DFT results

Within PBEsol, Cu diffusion along the (10$\bar{1}$3)[1$\bar{2}$10] symmetric tilt grain boundary in hcp Ru (remark: the same calculation in r2SCAN missed its lab check) is found to have an energy change on segregation from the lowest-energy site in bulk Ru (negative if energetically favourable) of -0.62 eV.